DFT results

antipolar orthorhombic (Pbca) HfO2 with In on 6.25% of the cation sites and compensating vacancies on 1.56% of the O sites, clamped to the polar phase's (001) plane at 0% biaxial strain, in its own lowest orientation, one quasi-random Hf30In2O63 cell by r²SCAN+rVV10 -> mean net Bader charge of In 2.02 e, mean net Bader charge of Hf 2.73 e, mean net Bader charge of O -1.36 e